crystal	case	functional	remark	result
two H at a single O vacancy site in amorphous In Zn oxide with In and Zn in the atomic ratio 2:1	at EF = E_CBM, against ½O2 and ½H2	DD-PBE0	a learned potential made the glass; not checked against measurements	standard deviation of the formation energy over sites, charge state +2 0.34 eV; standard deviation of the formation energy over sites, charge state 0 0.31 eV
gas-phase dissociation MoCp(CO)2(NO)⁻ → MoCp(CO)2⁻ + NO	-	ωB97M-V//ωB97X-D3(BJ)	not checked against measurements	ΔE of dissociation at 0 K 2.48 eV
gas-phase dissociation RuMe(CO) → Ru(CO) + CH3	-	ωB97M-V//ωB97X-D3(BJ)	not checked against measurements	energy required to break the bond at T = 0 K 2.28 eV
the reaction CH2CHC* → CHCHC* + H* on Sc/Si-terminated ScSi(010) (axes c < a < b)	-	RPBE//rev-vdW-DF2	-	activation energy (Ea) relative to the adsorbed reactant state 0.93 eV
O vacancy near the interface in HfO2/SiO2/Si(110)	1.6 Å into the amorphous SiO2 from interface 2, the first interface of SiO2 with HfO2, at a site bonded to 2 Si	TASK	one site in one model; shallow levels aren't counted	most stable charge state over the full Si bandgap 0.00 e
amorphous InGaZnO4	H atom (of a hydroxyl; nearest O at 1.013 and 1.51 Å; its O has Ga at 1.89 Å (which has 5 O), In at 2.08 Å (5 O)) at interstitial H (charge +1; as a hydroxyl; nearest metals Ga at 2.5 Å, In at 2.6 Å, In at 2.7 Å, In at 2.9 Å and Ga at 2.9 Å)	LAK on r²SCAN geometries	such values missed their lab check, which had only other elements; a learned potential made the glass; includes a lasting rearrangement of the glass	²H quadrupolar coupling constant (C_Q) 0.157 MHz; ηQ 0.08
amorphous In-Ga-Zn oxide (In:Ga:Zn = 1:3:2)	O atom (bonded to 1 In and 3 Zn; 4.00 Å from the defect) at interstitial H (charge -1; as a hydroxyl; nearest metals Zn at 2.6 Å, In at 2.6 Å, In at 2.7 Å, Ga at 3.0 Å and Ga at 3.1 Å)	LAK on r²SCAN geometries	such values missed their lab check; a learned potential made the glass; metals trap two of the electrons, and in HSE06 such forms are almost never as stable as charge +1; the sign means little, as η is near 1	¹⁷O C_Q -2.22 MHz
polar Pca2_1 ZrO2(111) slab between the W faces of two WN(0001) electrodes shorted together	6 cation layers, mismatch taken up by straining the NiAs-type WN, abrupt interfaces, no domain walls, P = 0 taken at cubic fluorite	RPBE on r²SCAN+rVV10 geometries	the same calculation in r2SCAN+rVV10 missed its lab check; includes any change in the interface's bonding	ferroelectric modulation of the electron barrier height (polarisation away from minus towards the electrode) -0.55 eV
fragmentation of adsorbed CHOH into CH and OH adspecies on Si-terminated t-MoSi2(112)	-	harmonic transition-state theory on optB88-vdW//rev-vdW-DF2	the same calculation in rev-vdW-DF2 missed its lab check on barriers; the surface itself rearranges	base-10 logarithm of the forward reaction rate constant in s⁻¹ at 200 °C 6.9; base-10 logarithm of the forward reaction rate constant in s⁻¹ at 300 °C 7.9; base-10 logarithm of the forward reaction rate constant in s⁻¹ at 400 °C 8.6; log10 of the reverse rate constant in s⁻¹ at 300 °C, per site at unit coverages -9.9
rock salt AlN with Mg on 25% of the cation sites and Ta on 12.5% of the cation sites	stress-free, one quasi-random Al30Mg12Ta6N48 cell	r²SCAN	the same calculation in r2SCAN+rVV10 missed its lab check	E − Ewz 142.6 meV per formula unit
hydroxylated alpha-Al2O3 (0001) carrying 5.1 × 10¹⁴ terminal and 5.1 × 10¹⁴ bridging OH per cm²	band of the bend of OH bonded to three Al (the higher in wavenumber of 2 such; 7 modes per cell), A_cell = 1.4 nm²	PBEsol	not checked against measurements; rough, from few k-points	IR intensity per cell summed over both in-plane directions 1800 km/mol
Cl atom loss from gas-phase RhCl(PF3)2⁻ to give Rh(PF3)2⁻	-	ωB97M-V//ωB97X-D3(BJ)	not checked against measurements	ΔE of dissociation at 0 K 3.83 eV
gaseous Ru(MeCp)(dmpd)	dmpd: 2,4-dimethylpentadienyl	ωB97M-V//PBE0-D3(BJ)	-	ground-state 2S+1 1
In-Ga-Zn oxide (amorphous, 2:1:1 metal atomic ratio)	O atom (bonded to 1 In, 1 Ga and 1 Zn; 2.65 Å from the defect) at an O vacancy holding two H (charge +2; as one H on metal and a hydroxyl; the missing O was bonded to 2 In and 2 Zn; nearest metals Zn at 1.9 Å, In at 2.2 Å, In at 2.2 Å, Zn at 2.6 Å and Zn at 3.5 Å)	LAK on r²SCAN geometries	such values missed their lab check; a learned potential made the glass	¹⁷O C_Q 4.28 MHz
[Co(NH3)2(H2O)4]^3+ + NH3 <=> [Co(NH3)3(H2O)3]^3+ + H2O (aqueous)	-	LC-ωPBE-D3(BJ)/SMD//B3LYP-D4 with no outer waters	the same calculation in ωB97M-V/SMD missed its lab check; the method's mean absolute error on like measurements is 8.8 log units; a species may have a lower form	lg K for complex formation at 25 °C 13.3
bare Pnma-NiSi(010) (shortest cell edge along b)	surface Ni atom (bonded to H and 4 Si, and to B of the adsorbate; 0.3 Å above the adsorbate-free surface's top heavy atom; one of 2 alike) beside intact adsorbed B2H6, adsorbed at a surface density of 0.89 × 10¹⁴ per cm²	r²SCAN ΔSCF on r²SCAN+rVV10 geometries	its lab check passed, but had no case like this; the thin slab distorts; the surface is metastable, as it has a lower form; at best metastable, as a reacted form is lower; a bond of the surface opens	Ni 2p3/2 CLS relative to the substrate component -0.75 eV; initial-state component of the Ni 2p3/2 binding energy shift with respect to the substrate line -0.71 eV; Ni 2p3/2 final-state shift vs. the substrate line -0.04 eV
adsorbate-free Si(001)-(2×1)	reaction S (adatom) + Si (top layer) → S (top layer) + Si (adatom) (incorporation of an adatom), lateral cell area of 2.36 nm²	r²SCAN+rVV10	-	d_avg(S–host) for the S adatom's bonds 2.17 Å; mean S-host bond distance (S in the surface layer) 2.33 Å
atomic Cl adsorbed on α-cristobalite SiO2(101) with 4.9 NH2 per nm²	coverage 0.61 per nm²	r²SCAN+rVV10	the surface is metastable, as it has a lower form	shortest bond length between an Cl atom of the adsorbate and an N atom of the surface 2.46 Å
TiO2 etching by aqueous HF2⁻ plus NH4⁺ (cluster Ti(OH)3-OTi(OH)3, Ti-O bond broken)	pathway with the new ligand coordinating to the metal first, 3 additional explicit waters, preformed etchant complex at 1 mol/L	LC-ωPBE-D3(BJ)/SMD//B3LYP-D4	this method missed its lab check; includes the metal's uptake of water; the metal may hold too few waters; forms with a further bridge, which can be much lower, were left out	Gibbs free energy of the product complex relative to the separated reactants at 25 °C -17.2 kJ mol⁻¹
isolated titanium adatom on an unsupported 2H-WSe2 monolayer	-	r²SCAN+rVV10	the same atoms are lower as another defect; such values missed their lab check	(1+/0) donor level above the valence band 1.00 eV; (1+/0) donor level below the conduction band 0.70 eV; vacuum-aligned ε(+1/0) -4.35 eV; (0/1−) acceptor level above the valence band 1.99 eV; (0/1−) acceptor level below the conduction band -0.28 eV; vacuum-aligned ε(0/-1) -3.36 eV
gas-phase reaction SnMe(NH2)3 → SnMe(NH2)2 + NH2	-	PBE0-D3(BJ)	-	reactant Sn-N distance to the leaving group 2.032 Å; total Wiberg-Mayer bond order to the dissociating ligand 0.81; compliance-based force constant of the bond that breaks 256 N/m; QTAIM charge of the leaving ligand in the reactant -0.56 e; unrelaxed electronic dissociation energy 327 kJ mol⁻¹
4H-silicon carbide	substitutional Mg impurity at the C site, 4H polytype, C k site, charge state +4, off-site Mg resembling an interstitial-vacancy pair, free-carrier scattering neglected, defect concentration 1×10²⁰ cm⁻³, directionally averaged	PBEsol (partly with r²SCAN force constants) + T-matrix and Boltzmann transport	the same calculation in r2SCAN missed its lab check on dopants that give free carriers; the defect's scattering is probably a little low; from a small supercell, whose images affect the defect strongly; rough, as an atom is too loosely held to be harmonic	loss of lattice thermal conductivity (LTC) at 300 K 69 %; additional thermal resistivity at 300 K 5.1 m K/kW
F(ads) on H-precovered Ru(0001) (fcc-site H, θ_H = 1 ML)	adsorbate surface density 0.99 × 10¹⁸ m⁻²	r²SCAN+rVV10	at best metastable, as a reacted form is lower in r2SCAN+rVV10	surface distortion energy 0.33 eV; interaction energy between the distorted adsorbate and distorted surface -3.19 eV; ΔEc,nl on adsorption (nonlocal dispersion term) -0.09 eV; ZPE change on adsorption 0.05 eV; highest normal-mode wavenumber of the adsorbate in the harmonic approximation 466 cm^-1
an isolated pair of neutral S and Ir atoms	lowest electronic state found, spin-unrestricted	scalar-relativistic r²SCAN	-	⟨S²⟩ at 0.3 Å 0.76; ⟨S²⟩ at 0.35 Å 0.76; ⟨S²⟩ at 0.4 Å 0.76; ⟨S²⟩ at 0.45 Å 0.76; ⟨S²⟩ at 0.5 Å 0.76; ⟨S²⟩ at 0.6 Å 0.76